compound & method & nearest-neighbour distance from adsorbate W to surface W [angstrom] & shortest F–W bond length between adsorbate and surface [angstrom] & shortest O–W bond length between adsorbate and surface [angstrom] & maximum W–F bond distance in the adsorbate [angstrom] & r(W–O) within the adsorbate [angstrom] \\
\hline
WOF$_2$ on W(110) & rev-vdW-DF2 & 2.55 & 2.10 & 1.97 & 2.12 & 1.86 \\